Relaxed structures from a DFT study of the gas-phase protolysis Nb(N(CH3)2)5 + HI → Nb(N(CH3)2)4I + HN(CH3)2

They can include metastable forms and fragments. Learned potentials proposed many of the starting structures.

A free molecule (8 C, 24 H, 1 I, 4 N and 1 Nb atoms, singlet), relaxed in ωB97X-D3(BJ):
38
pbc="F F F"
Nb -0.374 -0.287 0.022
C -1.34 -0.458 2.901
H -1.095 -1.514 2.725
H -2.436 -0.4 3.033
H -0.848 -0.141 3.839
N -0.899 0.373 1.796
C -1.075 1.79 2.055
H -0.575 2.081 2.998
H -0.636 2.389 1.244
H -2.146 2.055 2.147
C 1.819 -1.994 -1.067
H 2.784 -2.296 -0.618
H 1.974 -1.035 -1.583
H 1.547 -2.756 -1.822
N 0.793 -1.866 -0.049
C 0.626 -3.079 0.731
H -0.078 -2.925 1.558
H 0.219 -3.901 0.112
H 1.596 -3.399 1.155
C -2.146 1.481 -1.553
H -3.13 1.036 -1.788
H -2.215 1.918 -0.545
H -1.941 2.299 -2.269
N -1.116 0.467 -1.597
C -0.948 -0.182 -2.878
H -0.153 -0.941 -2.826
H -0.681 0.543 -3.669
H -1.88 -0.702 -3.167
C 2.182 0.938 0.922
H 1.909 0.209 1.698
H 3.163 0.639 0.505
H 2.313 1.923 1.411
N 1.164 0.997 -0.114
C 1.498 1.98 -1.122
H 1.606 2.99 -0.681
H 0.715 2.019 -1.89
H 2.461 1.742 -1.617
I -2.657 -1.993 0.004

The products' complex (10 C, 31 H, 1 I, 5 N and 1 Nb atoms, singlet), relaxed in ωB97X-D3(BJ):
48
pbc="F F F"
Nb 0.014 -0.006 0.397
C -1.471 -2.793 -0.892
H -2.017 -2.646 0.048
H -1.387 -3.875 -1.097
H -2.025 -2.328 -1.716
N -0.141 -2.173 -0.784
C 0.603 -2.328 -2.04
H 1.64 -2.004 -1.899
H 0.599 -3.378 -2.383
H 0.142 -1.704 -2.818
C 2.906 0.668 0.326
H 3.514 0.76 1.246
H 3.61 0.555 -0.52
H 2.355 1.608 0.19
N 1.995 -0.468 0.42
C 2.755 -1.683 0.623
H 3.457 -1.872 -0.214
H 3.359 -1.618 1.549
H 2.103 -2.556 0.745
C -2.79 0.085 -0.959
H -2.146 -0.002 -1.844
H -3.391 1.009 -1.06
H -3.503 -0.759 -0.957
N -1.999 0.122 0.258
C -2.884 0.104 1.415
H -3.43 -0.856 1.484
H -2.319 0.224 2.345
H -3.633 0.916 1.339
C 1.223 0.879 -2.334
H 0.772 0.656 -3.321
H 1.917 0.073 -2.081
H 1.808 1.812 -2.448
N 0.204 1.031 -1.311
C -0.588 2.218 -1.593
H -1.389 2.347 -0.857
H 0.047 3.124 -1.569
H -1.051 2.166 -2.597
C 1.048 1.303 2.917
H 0.506 1.137 3.866
H 1.62 2.245 3.006
H 1.744 0.466 2.79
N 0.109 1.372 1.806
C -0.803 2.488 1.983
H -1.318 2.429 2.961
H -0.252 3.447 1.956
H -1.565 2.505 1.196
I -0.292 -2.01 2.481
H 0.343 -2.689 -0.056
